Calculated properties

| Crystal | Symmetry | Case | Theory | Remark | Result |
|---|---|---|---|---|---|
| reactant complex of the gas-phase ligand exchange Mo(N(CH3)2)4 + SiH2I2 → Mo(N(CH3)2)3I + SiH2IN(CH3)2 | - | multiplicity: singlet | PW6B95-D3(BJ)//ωB97X-D3(BJ) (ωB97X-V for some structures) | not checked against measurements | enthalpy relative to the separated reactants at 298 K -45.5 kJ/mol |
| NbN | P-6m2 | La on Nb's site | r2SCAN meta-GGA | - | partial charge on lanthanum from Bader analysis 1.37 e; La magnetic moment 0.15 μB; relaxation volume 11.4 Å³; nearest La–N separation 2.39 angstrom; nearest La–Nb separation 2.92 angstrom |